## (0001)-oriented β-Si3N4 with 6.0 F per nm² and 6.0 NH per nm², N atom (in C6H18N3Zr; bonded to 2 C and Zr; one of 3 alike) of reacted Zr(NMe2)4 (split into C6H18FN3Zr (with F from the slab, with no bond to the surface) and C2H6N (on Si)), adsorbed at an areal density of 0.67/nm²
PBEsol ΔSCF on r2SCAN+rVV10 geometries results
remark: its lab check passed, but had no case like this; other products may be lower
binding energy E_b of the nitrogen 1s level with respect to the vacuum level of the surface without adsorbates (calibrated to one measured line): 403.42 eV
nitrogen 1s core-electron binding energy shift (ΔCEBE) from the same level in the substrate: 0.61 eV

## (111) surface of TiN with a full NH overlayer where the next nitrogen layer would lie, surface N atom (bonded to 3 Ti, and to Al of the adsorbate; level with the adsorbate-free surface's top heavy atom) beside the adsorbed product of the step N-H* + AlCl3 → N-AlCl2* + HCl, adsorbed at an areal density of 1.08/nm²
r2SCAN ΔSCF on r2SCAN+rVV10 geometries results
remark: its lab check passed, but had no case like this; an idealized termination; the product may have lower forms
E_B(N 1s) (E_F = 0, calibrated to one experimental line): 395.98 eV
nitrogen 1s core-electron binding energy shift (ΔCEBE) from the same level in the substrate: -1.24 eV
initial-state N 1s chemical shift referenced to the substrate signal: -1.38 eV
final-state term of ΔE_B(N 1s) relative to the substrate peak: 0.14 eV